We ran MACE-MPA-0 (machine-learned potential) on PtNiGeSi (Pm) and found that its volume is 14 Å³/atom.
We ran GGA-PBE on Zn3Ga (Immm) (+1% biaxial strain in the (001) plane) and found that its longest distance from Ga to its first shell of neighbours is 2.930 Å and its strain normal to the (001) plane is -1.045 %.
We ran GGA-PBE on Nb4AlN5 (C2/m) and found that its mean distance from the Al site to its 6 nearest neighbours is 2.052 Å.
When ordered AlP0.5As0.5 (R3m) is calculated with PET-OMat-S (machine-learned potential), the elastic constant C44 is 37.88 GPa.